Simulation summary

With r2SCAN+U+rVV10, we obtain for CoSn2O6 in P-3m1 a density of 6.08 g cm⁻³ and an energy above the convex hull of competing phases of 306 meV atom⁻¹. Calculations on LiCuTe in F-43m with r2SCAN+rVV10 yield a density of 5.88 g cm⁻³, an energy above the convex hull of competing phases of 14 meV atom⁻¹ and a crystal binding energy relative to isolated atoms of 3.35 eV atom⁻¹. Calculations on NbGaCoS4 in P21/m with r2SCAN+rVV10 yield a density of 4.28 g cm⁻³, an energy above the convex hull of competing phases of 74 meV atom⁻¹, a crystal binding energy relative to isolated atoms of 4.76 eV atom⁻¹ and a density of states at the Fermi level of 0.33 per eV per atom. Calculations on copper(III) oxide in Fdd2 with r²SCAN yield a density of 5.93 g cm⁻³ and a crystal binding energy relative to isolated atoms of 3.81 eV atom⁻¹.